CH3O(ads) → HCHO(ads) + H(ads) on Si-terminated TaSi2(10-12) | RPBE//rev-vdW-DF2 (remark: not checked against measurements; the surface itself rearranges) | reaction energy relative to isolated adsorbed species, without coadsorbate interactions: 0.46 eV